## interstitial-type O defect near the boundary of non-crystalline SiO2 on non-crystalline InGaZnO4, amorphous InGaZnO4 side of interface no. 1, distance 4.7 Å, bonding environment (1 In, 1 O, 1 Zn) for q = +2 and (1 Ga, 1 In, 1 Zn) for q = -2
HISS results
remark: one site in one model; a metastable level in HSE06; not converged with the cell's size; the same calculation in HSE06 missed its lab check
thermodynamic charge-state transition energy (-1/-2) measured from the valence band top of amorphous InGaZnO4: 1.79 eV

## near-interfacial V_O defect with one N atom added, a-Al2O3 on a-InGaZnO4, a-InGaZnO4 side of interface 1, d = 0.2 Å
HISS results
remark: one site in one model; the defect moves or rebonds away from this site; includes a wider rearrangement of the stack; its depth differs with its charge; the same calculation in HSE06 missed its lab check
thermodynamic charge-state transition energy (+5/+4) measured from the valence band top of amorphous InGaZnO4: 2.15 eV

## oxygen vacancy with 2 adjacent Hf replaced by 2 Al near the interface between amorphous HfO2 and amorphous InGaZnO4, a-HfO2 side of interface 1, d = 5.7 Å
TASK results
remark: one site in one model; a metastable level in HSE06; the defect moves or rebonds away from this site; includes a wider rearrangement of the stack; the same calculation in HSE06 missed its lab check
thermodynamic charge-state transition energy (+2/+1) measured from the valence band top of amorphous InGaZnO4: 1.09 eV